{"formula": "low-cristobalite SiO2 (101) facet terminated by single silanols at 4.9/nm²", "case": "C atom (in C12H29O4Zr; bonded to 3 H and C; one of 8 alike) of reacted Zr(OiPr)4 (turned into C12H29O4Zr (with H from the slab, on O)), coverage 0.61 per nm²", "xc": "r2SCAN ΔSCF on r2SCAN+rVV10 geometries", "remark": "not checked against measurements; other products may be lower", "core-level C 1s binding-energy shift (relative to C bonded to 3 H and C in gaseous Zr(OiPr)4) [eV]": -0.36, "initial-state part of the C 1s shift (relative to C bonded to 3 H and C in gaseous Zr(OiPr)4) [eV]": 0.15, "final-state (screening) part of the C 1s shift (relative to C bonded to 3 H and C in gaseous Zr(OiPr)4) [eV]": -0.51}
{"formula": "amorphous In-Ga-Zn oxide (In:Ga:Zn = 5:1:3)", "case": "O atom (bonded to 3 In; 3.47 Å from the defect) at an O vacancy holding one H (charge -1; as H on metal; the missing O was bonded to 3 In and 1 Zn; nearest metals In at 1.6 Å, In at 2.0 Å, Zn at 2.1 Å, In at 2.7 Å and In at 3.4 Å)", "xc": "HSE06 on r2SCAN geometries", "remark": "such values missed their lab check; a learned potential made the glass; it may ionize in a larger cell; metals trap two of the electrons, and in HSE06 such forms are almost never as stable as charge +1", "¹⁷O QCC (C_Q) [MHz]": 5.15}
{"formula": "a single Ta adatom on Rh(111) under 3% of biaxial compression", "xc": "PBEsol", "remark": "not checked against measurements", "ΔE_hop, easy direction [eV]": 0.340}
{"formula": "SiH3SiH2 adsorbed on Co/Si-terminated CoSi(100) precovered with 3.4 CH2CHCH2 per nm²", "case": "1.17 nm² cell", "xc": "optB88-vdW//rev-vdW-DF2", "remark": "the same calculation in rev-vdW-DF2 missed its lab check on clean surfaces; the layer rearranges into a higher form than its reference, and a lower one may exist", "reaction energy of formation from gaseous SiH4 and gaseous H2 [eV]": -1.17, "adsorption energy difference from the bare surface (positive if weaker) [eV]": 0.95}
{"formula": "P replacing In near the interface between pseudomorphic In0.5Ga0.5As and the InP(001) substrate", "case": "3.8 Å into the InP from interface 1, at a site bonded to 4 P", "xc": "HISS", "remark": "one site in one model; the same calculation in HSE06 missed its lab check", "(+2/+1) charge transition level above the VBM of In0.5Ga0.5As [eV]": 0.56, "(+1/0) charge transition level above the VBM of In0.5Ga0.5As [eV]": 0.69}
{"formula": "GaAl7N8", "sg": "No. 8", "case": "substitutional cerium on the aluminum site, an ordered alloy, on the 4b site with 4 N neighbours at a mean 1.89 Å, in the growth that favours it most, with chemical potentials relative to the elements of -2.2 eV for Ce and -2.05 eV for Al", "xc": "r2SCAN with HSE06 band edges", "remark": "not converged with the cell's size; the defect may not keep this charge in a larger cell; not checked against measurements", "formation energy (charge -2, Fermi level at VBM) [eV]": 14.38}
{"formula": "Nb_3 cluster on the clean RuAl(110) surface", "case": "lowest form found, unreacted with the surface", "xc": "r2SCAN+rVV10", "remark": "this method missed its lab check; the program warned about an electronic state; the slab's magnetism may be an artefact", "cluster binding energy per atom vs. separated adatoms on the surface (positive = bound) [eV]": -0.10, "adatom detachment energy (one atom, final state an isolated adatom) [eV]": 0.14, "formation energy per metal atom (reference: bulk metal) [eV]": 0.53, "per-atom atomization energy of the supported cluster, to free atoms and the bare surface [eV]": 6.23}
{"formula": "TaB2", "sg": "P6/mmm", "case": "interstitial Si", "xc": "optB86b-vdW on r2SCAN geometries", "remark": "not checked against measurements; it pushes an atom of B off its site", "Si defect formation energy (reference: elemental bulk Si) [eV]": 7.76}
{"formula": "monoclinic gallium sesquioxide", "case": "tin-vacancy pair (Sn_Ga–V_O), on the Ga site with 6 O neighbours at a mean 2.00 Å and the O site with 4 Ga neighbours at a mean 2.01 Å, net spin 1 μB at charge +2 and 0 μB at charge +1, in a metastable form at charge +2 and +1", "xc": "r2SCAN", "remark": "one charge is never the lowest (negative U); the pair isn't bound at some charges; from an extrapolated curve; such barriers missed their lab check, and real ones can be far lower", "electron capture barrier E_b (classical, CCD, initial charge state q = +2) [eV]": 0.05}
{"formula": "ferroelectric orthorhombic hafnium(IV) oxide", "case": "substitutional yttrium on the hafnium site, charge +1, spin 1, about C1 symmetry, nucleus: O with 3 Hf at 2.13 to 2.27 Å and 1 O at 2.33 Å, with the most spin", "xc": "HSE06", "remark": "a lower, rearranged state exists; the defect's images may have set the spin's place; the electron may be partly the host's own", "p-orbital spin population in the atom's PAW sphere [electrons]": 0.491}
{"formula": "isolated Sb atom adsorbed at the B-type ledge of Al(111) (triangular microfacet geometry)", "xc": "transition-state theory on RPBE with r2SCAN+rVV10's prefactor", "remark": "the same calculation in r2SCAN+rVV10 missed its lab check on barriers", "intralayer hop rate per path on the terrace, 25 °C [s⁻¹]": 7.4e+08, "intralayer hop rate per path on the terrace, 100 °C [s⁻¹]": 3.6e+09, "intralayer hop rate per path on the terrace, 250 °C [s⁻¹]": 2.2e+10, "intralayer hop rate per path on the terrace, 400 °C [s⁻¹]": 6.1e+10}
{"formula": "gaseous NtBu", "case": "name: tert-butylnitrene", "xc": "binary-encounter-Bethe (BEB) theory on G0W0 levels//ωB97X-D3(BJ)", "remark": "not checked against measurements", "electron-impact TICS at 100 eV [Å²]": 12.8, "electron-impact TICS at 200 eV [Å²]": 10.2, "electron-impact TICS at 500 eV [Å²]": 5.99, "electron-impact TICS at 1000 eV [Å²]": 3.63}
{"formula": "Ga2Se2Te monolayer, α-In2Se3 structure, selenium-gallium-selenium-gallium-tellurium from the bottom", "case": "the polar form is the one with its fourfold metal below, in the reversed form with its fourfold metal above, on the polar form's lattice", "xc": "PBEsol", "remark": "not checked against measurements", "calculated E_g [eV]": 1.20}
{"formula": "SiH2I2 on Si-terminated Mo3Si(110) with 17.0 O atoms per nm² preadsorbed", "case": "1.35 nm² cell", "xc": "rev-vdW-DF2", "remark": "the surface itself rearranges; the layer rearranges into a lower form than its reference; it may split as it lands; the layer has a lower arrangement that the search missed; the search may have missed a lower arrangement of the layer; may include a further rebuilding of the surface", "q_Bader(ads) [e]": 0.27, "adsorbate-induced work function change [eV]": -1.30, "highest adsorbate normal-mode frequency (harmonic approximation) [cm-1]": 2258}
{"formula": "CH3OH* → CH3O* + H* on Mo(110) already carrying 8.9 × 10¹⁴ Cl adatoms/cm²", "case": "1.12 nm² cell", "xc": "rev-vdW-DF2", "remark": "this method missed its lab check on clean surfaces' barriers; it binds differently on the clean surface", "change in transition-state energy from the clean surface, with both energies relative to the gas [eV]": 1.14}
{"formula": "wurtzite gallium mononitride", "case": "indium-manganese pair (In_Ga–Mn_Ga), charge -1, spin 5/2, about Cs symmetry, nucleus: Ga with 4 N at 1.90 to 1.97 Å, 3.17 Å from the atom with the most spin", "xc": "DD-PBE0 on HSE06 geometries", "remark": "the isotropic part lacks core polarization", "⁶⁹Ga isotropic hyperfine coupling [MHz]": 8.11, "b(⁶⁹Ga) (axial hf term, A∥ = a + 2b) [MHz]": 0.63}
{"formula": "chlorinated α-Al2O3(0001), with 5.1 terminal Cl and 5.1 bridging OH per nm²", "case": "reaction O-H* + GaMe3 → O-GaMe2* + CH4 (first ligand exchange), 1.37 nm² cell", "xc": "r2SCAN+rVV10", "remark": "not checked against measurements", "precursor-state adsorption energy before reaction (negative = bound) [eV]": -0.46}
{"formula": "reaction HI* → H* + I* on Ru(0001) precovered with 0.6 cymene per nm²", "case": "1.59 nm² cell, cymene: p-cymene", "xc": "harmonic transition-state theory on r2SCAN+rVV10//rev-vdW-DF2", "remark": "the same calculation in rev-vdW-DF2 missed its lab check on clean surfaces' barriers; the path may rise further; only an estimate, as no saddle converged", "log10 of the site-normalized backward rate constant in s⁻¹ at unit coverages, 300 °C": -9.7}
{"formula": "3C-carborundum", "sg": "No. 216", "case": "boron-vacancy pair (B_Si–V_Si), 3C polytype, charge -1, spin 1, about Cs symmetry, nucleus: C with 1 B at 1.79 Å and 3 Si at 1.88 Å, 6.25 Å from the atom with the most spin", "xc": "PBEsol on HSE06 geometries", "remark": "the ground state is unsure; may be spin-contaminated", "¹³C isotropic hyperfine parameter a_iso [MHz]": -6.73, "axial component b of the carbon-13 hyperfine tensor (A∥ = a + 2b) [MHz]": -0.80, "Voronoi spin population of the atom [electrons]": -0.019}
{"formula": "Cu3Al", "sg": "No. 59", "case": "unsupported Ø 0.47 nm nanowire with [100] axial orientation, made, with the a axis shorter than b, 6 atoms per repeat, as Al2Cu4", "xc": "RPBE on rescaled r2SCAN geometries", "remark": "not checked against measurements", "excess energy with respect to bulk at 0 K with metallic aluminum as the reference for surplus atoms [eV/atom]": 0.893, "0 K surface excess energy per nominal area with a metallic Al reservoir for off-stoichiometric atoms [J m⁻²]": 1.33}
{"formula": "the aqueous oxidation of the Si-H bond of Si(OH)-H on an edge of a ten-atom cage cut from silicon and capped with H, as on a (100) face (a cluster model of silicon) by ClO⁻", "case": "3 further explicit waters, etchant at 1 mol/L, multistep oxidation", "xc": "PBE0-D3(BJ)/SMD//B3LYP-D4", "remark": "this method missed its lab check", "Gibbs energy change ΔG for forming the prereaction complex from the separated reactants at 25 °C [kJ mol⁻¹]": 14.4, "Gibbs energy of activation Δ‡G for TS1 measured from the isolated reactants (formation of the Si-O bond, 25 °C) [kJ mol⁻¹]": 37.9, "Gibbs free energy of the intermediate (adduct) relative to the separated reactants at 25 °C [kJ mol⁻¹]": 33.8, "G(TS2) − G(separated reactants), H–O forming, Si–H breaking, O–Cl breaking, 25 °C [kJ mol⁻¹]": 50.2, "free energy of the product complex with respect to the isolated reactants at 25 °C [kJ mol⁻¹]": -400.1}
{"formula": "Si–O bond cleavage in SiF3-OSiH3 (a cluster model of SiO2) by HF2⁻ in aqueous solution", "case": "3 further explicit waters, etchant at 1 mol/L, associative path", "xc": "LC-ωPBE-D3(BJ)/SMD//B3LYP-D4", "remark": "this method missed its lab check; the change with temperature is unreliable", "decadic logarithm of the Eyring–Polanyi rate per bond in s⁻¹ at 80 °C with etchant at 1 mol dm⁻³": 7.8}
{"formula": "In-Ga-Zn oxide (amorphous, 4:2:3 metal atomic ratio)", "case": "In atom (bonded to 5 O; 3.47 Å from the defect) at an O vacancy (charge +2; the missing O was bonded to 1 In, 1 Ga and 1 Zn; nearest metals In at 2.3 Å, Zn at 2.7 Å, Zn at 2.7 Å, Ga at 3.2 Å and Ga at 3.4 Å)", "xc": "r2SCAN", "remark": "such values missed their lab check, which had only other elements; a learned potential made the glass; includes a lasting rearrangement of the glass; the sign means little, as η is near 1", "¹¹⁵In NMR quadrupolar coupling parameter C_Q [MHz]": 194, "quadrupolar asymmetry parameter η_Q": 0.92}
{"formula": "tetragonal (P42/nmc) Hf0.5Zr0.5O2 with Tm on 18.8% of the cation sites and compensating vacancies on 4.69% of the O sites", "case": "stress-free, one quasi-random Hf13Zr13Tm6O61 cell", "xc": "HSE06 on r2SCAN+rVV10 geometries", "remark": "not checked against measurements; the polar phase is strongly distorted; nearer to cubic than to tetragonal; 4f levels left out", "offset of the highest occupied level from that of the polar Pca2_1 phase, aligned at the anions [eV]": 0.02, "conduction-band-minimum shift from the polar Pca21 phase's value, anion-aligned [eV]": 0.68}